At the GFN1-xTB (tight binding) level, a freestanding sheet of MoSe2 (molybdenum diselenide) shows an in-plane ⟨Y2D⟩ of 74.25 N/m.
At the HSE06 level, a sheet of PtMoSe4 (remark: doubtful: this k-mesh is coarse for a metal) shows a workfunction of 4.89 eV.
At the LAK level, ordered Mg0.75Zn0.25S (space group C2/m, monoclinic) (remark: doubtful) shows a hole eff. mass (directional harmonic avg.) of 0.771 m_e.
According to PBE, ZrSiGe2 (space group P3m1, trigonal) has an electronic density of states near the Fermi level (within about 0.2 eV) of 0.665 states/eV per atom.